Simulation summary

Within hybrid DFT (HSE06), the (11-20) surface of LaAu4AgGa2 (R-3m) (8.9 Å film) is found to have a calculated band gap of 0.00 eV. cubic ScF3 (Pm-3m, no. 221) was studied in hybrid DFT (HSE06), where its calculated band gap equals 8.77 eV. monoclinic Pb2Si5Ge3O18 (Pm, no. 6) was studied in hybrid DFT (HSE06), where its calculated band gap equals 4.68 eV. Within TASK, RbSiH3 (P21/m) is found to have a calculated band gap of 3.16 eV. Within r2SCAN+SOC, triclinic TaNb2MoAs4 (P1, no. 1) is found to have a calculated band gap of 0.00 eV. Sc4P2SeS (C2/c) was studied in hybrid DFT (HSE06), where its calculated band gap equals 0.00 eV. Within DFT (r2SCAN), orthorhombic Hf2AlSi2(100) surface (Immm, no. 71) (7.7 Å thick) is found to have a calculated band gap of 0.00 eV. Within hybrid DFT (HSE06), CoFePtNi (P2/m) is found to have a calculated band gap of 0.00 eV.